Calculated properties

Within rMGGAC, the (11-20) FrCrSe2 surface (R3m, #160) (slab thickness = 3.9 Å) is found to have a magnetic moment per atom of 0.75 Bohr magnetons per atom. Mn3V2PtC2 (Cm) was studied in r2SCAN+rVV10 (remark: doubtful), where its magnetic moment per atom equals 0.68 Bohr magnetons per atom. Within AM05, Co5Cu2 (Immm) is found to have a magnetic moment per atom of 1.14 Bohr magnetons per atom. Within HSE06, Fe4Co3PtNi2 (Amm2, #38) is found to have a magnetic moment per atom of 1.95 Bohr magnetons per atom. Within PBEsol, TaFeCoGa (F-43m) is found to have a magnetic moment per atom of 0.25 Bohr magnetons per atom. A (110) film of K2NiO2 (about 11 Å thick, with Mn for the outermost Ni) was studied in HSE06, where its magnetic moment per atom equals 0.70 Bohr magnetons per atom. CrIr3 (P6_3/mmc, #194) was studied in r2SCAN+rVV10, where its magnetic moment per atom equals 0.23 Bohr magnetons per atom. A 2D sheet of TaMnTe2 (P2_1/c, #14) (number of layers: 1) was studied in rVV10, where its magnetic moment per atom equals 0.15 Bohr magnetons per atom.